First-principles data

orthorhombic V5Nb3(1 0 0) (space group Cmmm), 7.8 Å film by optPBE-vdW (remark: doubtful: it includes the strain energy of another functional's geometry) => specific surface energy 2.41 J/m^2
VPt (space group P4/mmm), (110) surface, 13.2 Å film by hybrid DFT (HSE06) => DOS within ~0.2 eV of EF 0.705 states/eV per atom
rhombohedral PbGa2Br6 (space group R3), Sn_Ga defect (site 1 of 2), 1 in 8 by HSE06+D3(BJ) => computed widest band gap in the vicinity of the Fermi level 1.749 eV, computed E_LUMO − E_HOMO 1.198 eV, cell spin magnetic moment 1 μB, max. atomic spin moment ms 0.253 μB
orthorhombic ordered Mg0.25Hg0.75Se0.5Te0.5 (space group Cmm2), S_Se defect, 1 in 8 by SCAN+rVV10 (remark: doubtful: it includes the strain energy of another functional's geometry) => substitution energy -0.10 eV
orthorhombic AlBiO3(0 0 1) (space group Pcca), 4.9 Å film by r2SCAN+D4 => E_vac − E_VBM 5.06 eV
FeSi, (110) film, about 14 Å thick, with Mn for the outermost Fe by DFT (r2SCAN) => DOS within ~0.2 eV of EF 0.204 states/eV per atom, spin polarisation of the electronic states near the Fermi level -6.52 %, max. atomic spin moment ms 2.657 μB
Sc2ZrN3 (space group P-3m1), (10-10) surface, 11.0 Å film by MS1 => DOS within ~0.2 eV of EF 0.196 states/eV per atom
RbKH2I4 (space group I422) by vdW-DF-cx => speed of sound (shear waves, polycrystal) 1.193 km/s, Debye characteristic temperature from elastic data 120.9 K
triclinic GaIn3La3 (space group P-1), neutral N_i defect, 28-atom cell by DFT (r2SCAN) => maximum host-atom displacement 0.422 Å
rhombohedral FeBiO3 (space group R3c), Zr_Fe defect, 1 in 8 by hybrid DFT (HSE06) (remark: doubtful: it includes the strain energy of another functional's geometry) => substitution energy -4.18 eV
rhombohedral La2AsTe (space group R-3m) by DFT (LDA) => computed band gap 0.00 eV
orthorhombic Cu2CoCa2O5 (space group Cmmm) by DFT (r2SCAN) => atomic volume 11.8 Å3/atom